An iron dopant on a gallium site adjacent to a calcium dopant on a gallium site in β-gallium sesquioxide in C2/m, No. 12 (charge -1, spin 5/2, on the Ga site with 6 O at a mean 2.00 Å and the Ga site with 6 O at a mean 2.00 Å, about C1 symmetry, nucleus: Fe with 6 O at 1.88 to 2.13 Å, part of the defect and with the most spin) was studied in HSE (remark: transition-metal guests' couplings missed their lab check; the orbital term is left out, and may be large), where its ⁵⁷Fe principal HFCC (least of the three by magnitude) equals -20.6 MHz, its ⁵⁷Fe hyperfine principal value of intermediate magnitude equals -20.8 MHz, its largest-magnitude principal value of the ⁵⁷Fe hyperfine tensor equals -20.9 MHz and its core-electron contribution to the iron-57 contact hyperfine constant equals -29.8 MHz.